DFT-PBEsol run on orthorhombic Al2BAs2Sb (#44), keeping the Ga2BAs2Sb lattice finished: computed Eg = 0.8 eV
PET-OMAD-S (machine-learned potential) run on trigonal Pb2SnSe3 (#164) finished: volume = 28 A^3/atom
AM05 run on rhombohedral Sr2BiCl (#166) finished: wavenumber of the lowest-lying optical phonon at the Brillouin zone centre (negative if imaginary) = 67.59 cm-1
MACE-MPA-0 (machine-learned potential) run on monoclinic La2YO3 (#12) finished: volume = 16 A^3/atom
DFT-HSE06 run on monoclinic SrTiO3 (strontium titanate) (#11) finished: computed Eg^dir = 5.936 eV; vs experiment: SrTiO3 (cubic perovskite, Pm-3m): smallest direct gap 3.75 eV
PBEsol+SOC run on monoclinic RbFeSe2 (#15), (010) biaxial strain, ε = +1.6% finished: magnetic moment per atom = 0.0 μB/atom
DFT (LDA) run on BaCuSb (P-6m2) finished: C44 = 30.48 GPa, Hill-averaged Poisson ratio = 0.255, polycrystalline longitudinal sound velocity = 3.889 km s⁻¹, polycrystalline transverse sound velocity = 2.232 km s⁻¹, θD from elastic constants = 245.6 K
rVV10 run on trigonal Ti3S2Se2Te2 (#156) finished: formation enthalpy = -1.1 eV atom⁻¹
MACE-MPA-0 (machine-learned potential) run on orthorhombic CaMgAgAuZn (#20) finished: incompressibility = 49 GPa
PET-MAD-S 1.6 (machine-learned potential) run on rhombohedral Mg2CdSn2Te5 (#160) (remark: without LO-TO splitting) finished: highest optical phonon frequency at Γ = 255 cm-1
DFT-HSE06 run on orthorhombic Ba4SeSH4 (#65) finished: computed Eg = 3.1 eV
revTPSS run on orthorhombic Ga4PBiSb2 (#25) finished: computed Eg = 0.0 eV
r2SCAN-L run on cubic RuSi (ruthenium monosilicide) (#216) finished: formation enthalpy = 0.3 eV atom⁻¹; vs experiment: RuSi (phase not stated): formation enthalpy -67 kJ/mol (298 K)
SevenNet-l3i5 (machine-learned potential) run on trigonal Sc2InAlN4 (#156) finished: incompressibility = 140 GPa
PET-OMat-S (machine-learned potential) run on TiVB4 (Immm) finished: formation enthalpy = -0.9 eV atom⁻¹
r2SCAN+SOC run on orthorhombic CoPd3Si8 (#65) finished: density of states within about 0.4 eV of the Fermi energy = 0.215 states/eV per atom